Simulation summary

rhombohedral InSiP [R3m] by TM (remark: doubtful: it includes the strain energy of another functional's geometry) => formation enthalpy -0.05 eV atom⁻¹
tetragonal Ca₂HfSe₄ [I4/mmm] by HSE => formation enthalpy -1.63 eV atom⁻¹
YScGaN3 [P3m1] by GGA-PBEsol => formation enthalpy -1.32 eV atom⁻¹
rhombohedral BePb₄SSe₄ [R3m] by GGA-PBEsol => formation enthalpy -0.35 eV atom⁻¹
ZrV2Nb3 [Imm2] by r2SCAN+D3(BJ) (remark: doubtful: it includes the strain energy of another functional's geometry) => formation enthalpy 0.13 eV atom⁻¹
trigonal MgHgZnS₃ [P3m1] by GGA-PBEsol => formation enthalpy -0.77 eV atom⁻¹
rhombohedral V₄Nb [R3̄m] by PET-MAD-S 1.6 (machine-learned potential) => formation enthalpy 0.04 eV atom⁻¹
Cd2Sn2SSe2Te [Pmm2] by r²SCAN => formation enthalpy -0.46 eV atom⁻¹
SbAsTe2Se [Cm] by rVV10 => formation enthalpy -0.08 eV atom⁻¹
orthorhombic CdHg₂Te₃ [Cmc2₁] by r2SCAN+D3(BJ)-ATM => formation enthalpy -0.29 eV atom⁻¹
Ca2MgSi3 [R-3m] by r²SCAN => formation enthalpy -0.29 eV atom⁻¹
monoclinic V₃Si₂Ge₄ [C2] by GGA-PBEsol => formation enthalpy -0.35 eV atom⁻¹
Mg2Sn2P3As [C2] by HSE => formation enthalpy -0.39 eV atom⁻¹
tetragonal Sc₂AuIn [P4/mmm] by SG4 => formation enthalpy -0.65 eV atom⁻¹
Zr3Se2SH3Cl3 [Cm] by r2SCAN+D3(BJ) => formation enthalpy -1.54 eV atom⁻¹
As4SeS3Br4 [Cm] by rVV10 => formation enthalpy -0.46 eV atom⁻¹
tetragonal Rh₂PtIn [I4/mmm] by r²SCAN => formation enthalpy -0.25 eV atom⁻¹
orthorhombic TaNbN₂ [Pmc2₁] by GGA-PBEsol => formation enthalpy -0.90 eV atom⁻¹
tetragonal CaTaNO₂ [P4mm] by HSE => formation enthalpy -2.44 eV atom⁻¹
orthorhombic ScPdCu [Cmcm] by r2SCAN+rVV10 => formation enthalpy -0.59 eV atom⁻¹
double perovskite Sr₂AlTaO₆ [Fm3̄m] by SevenNet-0+D3(BJ) (machine-learned potential) => formation enthalpy -3.21 eV atom⁻¹
tetragonal BaAgSn₃ [I4mm] by r²SCAN => formation enthalpy -0.44 eV atom⁻¹
SnCdSeTe [P4mm] by r²SCAN => formation enthalpy -0.42 eV atom⁻¹
tetragonal ScNbIn [I4mm] by PET-OMat-S (machine-learned potential) => formation enthalpy -0.04 eV atom⁻¹